| Compound | Symmetry | Case | Theory | Remark | Result |
|---|---|---|---|---|---|
| tetragonal Ag2MgGeO4 | I-4, No. 82 | V_Ag defect, direct coordinates 0 0.5 0.25, Wyckoff symbol 2c | r2SCAN with HSE06 band edges | further charges may be stable | zero-phonon line for electron capture in charge state 0 0.95 eV; relaxation energy for electron capture in charge state 0 0.72 eV; mean phonon energy of the q → q − 1 electron-capture transition with q = 0 56 meV; lower limit on the Huang–Rhys factor for electron capture by a center of charge 0 12.9; classical barrier height Eb for radiationless electron capture at defect charge 0 0.02 eV |
| BaPtAl | P4/nmm | - | r2SCAN+rVV10 | - | Fermi-level DOS including spin-orbit effects 0.62 per eV per atom |
| Zn2Si2As3P | C2 | Si on Zn's site, in the growth that favours it most | r2SCAN with HSE06 band edges | - | formation energy (charge +2, Fermi level at VBM) -0.27 eV; formation energy (charge +1, Fermi level at VBM) 0.87 eV; formation energy (charge 0, Fermi level at VBM) 2.29 eV; formation energy (charge -1, Fermi level at VBM) 4.25 eV; formation energy (charge -2, Fermi level at VBM) 6.53 eV |
| orthorhombic BaPdIn2 | Cmcm, No. 63 | (0 0 1) slab, top layer In, then BaPd | r2SCAN | - | work function φ 3.79 eV |
| triclinic CdCON2H4Cl2 | P-1, No. 2 | Cl_i defect | HSE06 | - | (+1/-1) charge transition level above the VBM 2.00 eV; (+1/-1) charge transition level below the CBM 3.26 eV |
| Zn2P2S6 | C2/m | (110) surface, ending in S over Zn, S, S and P | r2SCAN+rVV10 | - | surface energy per unit area 0.35 J m-2 |
| orthorhombic Ba2LaAlSe5 | Cmc2_1, No. 36 | (0 1 0) slab, top layer Se, then Se, from the bulk band edges | r2SCAN+rVV10 | - | EA 4.41 eV |
| cubic Na8GeAs4 | Fd-3m, No. 227 | V_Ge defect, growth conditions giving the lowest defect formation energy | r2SCAN with HSE06 band edges | further charges may be stable | energy of defect formation with the Fermi level at the gap centre 0.99 eV |